Computed values

1. the gas-phase protolysis Hf(OH)2Cl2 + H2O → Hf(OH)3Cl + HCl: r2SCAN-D4//ωB97X-D3(BJ) (remark: the same calculation in ωB97M-V missed its lab check on activation energies; the saddle lies below the separated products) ΔH‡(298 K) relative to separated reactants on the singlet surface 10.0 kJ/mol
2. transition state of the gas-phase ligand exchange Ta(N(CH3)2)5 + SiH2Cl2 → TaH(N(CH3)2)4 + SiHCl2N(CH3)2, step 2 of the 2-step path with 2S+1 = 1: ωB97X-D3(BJ) r_Ta–N (bond cleaved in the reaction) 2.32 Å, Ta-N Mayer bond order (bond broken by the reaction) 0.42, r_Si–H (bond cleaved in the reaction) 1.60 Å, Si-H Mayer bond order (bond broken by the reaction) 0.52, d(Ta–H) for the bond formed by the reaction 1.93 Å, Mayer bond order for the tantalum–hydrogen bond established in the course of the reaction 0.38
3. fluorinated monoclinic HfO2(-111), with 18.3 F per nm², one impact of a neutral 25 eV Kr atom, incident along the normal, on a line that passes 1.14 Å from F 1.0 Å above the top and 1.30 Å from Hf 0.5 Å below the top, slab at 0 K: r2SCAN molecular dynamics (remark: not checked against measurements; one trajectory, not a mean) number of unrestored bonds in the slab between the remaining atoms, after relaxing 1, number of new slab bonds among the atoms that stay, after relaxing 0.00
4. SiH₃SiH₂/iPr-amd-covered CoSi₂(111) (Si-terminated, 1.3 iPr-amd/nm²), 1.49 nm² cell, iPr-amd: N,N'-diisopropylacetamidinate: optB88-vdW//rev-vdW-DF2 (remark: the same calculation in rev-vdW-DF2 missed its lab check on clean surfaces) energy of formation from SiH₄(g) and H₂(g) -0.70 eV
5. amorphous In-Ga oxide (In:Ga = 3:1), O atom (bonded to 2 In and 1 Ga; 3.05 Å from the defect) at interstitial H (charge -1; as H on metal; nearest metals In at 1.7 Å, In at 2.0 Å, In at 3.0 Å, In at 3.3 Å and In at 3.4 Å): HSE06 on r2SCAN geometries (remark: such values missed their lab check; a learned potential made the glass; usually not the lowest form at this charge) ¹⁷O QCC (C_Q) 5.05 MHz
6. aqueous-phase hydrolytic Si–Br bond scission facilitated by H₃PO₄ in the Si(SiH₃)₃–Br cluster representing a halogen-etched Si surface, with 3 extra explicit water molecules and 1 M etchant, via an associative route: ωB97M-V/SMD//B3LYP-D4 (remark: this method missed its lab check; the change with temperature is unreliable; another of the molecules may react from a side branch more easily; rough, as its top isn't a saddle) per-bond log10 TST rate (rate in s⁻¹) for 1 M etchant at T = 80 °C 6.3
7. single Pt adatom at an A step (with a square microfacet) of Cu(111): RPBE (remark: the same calculation in r2SCAN+rVV10 missed its lab check on barriers; the adatom is metastable, as it's lower once it enters or rearranges the surface) diffusion barrier for hops on the terrace above the step 0.077 eV, diffusion barrier for hopping along the lower step edge 0.472 eV, step-down diffusion barrier via the hopping mechanism, relative to the upper-edge site 0.908 eV, excess energy of the hop-down transition state over the terrace-hop transition state 0.691 eV, activation energy for step descent via the exchange mechanism, starting at the upper edge 0.132 eV, ES barrier for descent by exchange, E_saddle(step) − E_saddle(terrace) -0.085 eV
8. β-silicon nitride, C_Si center: HSE06 hybrid DFT (remark: a further charge may be stable) maximum stable charge state 1 e, lowest stable defect charge state -2 e
9. AlH(CH₃)₂(ad) → Al(CH₃)₂(ad) + H(ad) on Al/Ir-terminated IrAl(110) precovered with CH₂CHCH₂ at 2.9 × 10¹⁴ cm⁻², surface cell area 1.02 nm²: r2SCAN+rVV10//rev-vdW-DF2 (remark: this method puts whole depositions too far uphill) ΔEr (each adsorbed species calculated separately) -0.07 eV
10. β-gallium oxide, Mo_Ga center, at the Ga site with 6 O neighbors (average distance 2.00 Å), spin moment 1 μB in the +2 charge state and 2 μB in the +1 charge state: HSE06 hybrid DFT mass-weighted lattice relaxation ΔQ between the +2 and +1 charge states 1.79 amu^½ Å, maximum atomic displacement between charge states +2 and +1 0.12 Å
11. Al3 Ni2 in P3̄m1, #164, K diffusion via vacancies, Al sublattice, paired with V_Al, rich limits at the elemental references or the onset of spontaneous vacancy formation, other compounds not considered: r2SCAN meta-GGA (remark: this method missed its lab check; an upper bound; diffusion in real samples may be far faster) Ni-rich activation energy for diffusion via equilibrium vacancies 2.19 eV, Al-rich activation energy for diffusion via equilibrium vacancies 3.26 eV
12. amorphous ternary oxide containing gallium and zinc in a mole ratio of 5 to 1, Ga atom (bonded to 5 O; 3.70 Å from the defect) at interstitial H (charge +1; as a hydroxyl; nearest metals Ga at 2.4 Å, Ga at 2.5 Å, Ga at 2.7 Å, Ga at 3.1 Å and Ga at 3.4 Å): LAK on r2SCAN geometries (remark: such values missed their lab check; a learned potential made the glass; includes a lasting rearrangement of the glass) ⁷¹Ga quadrupolar coupling constant C_Q -10.6 MHz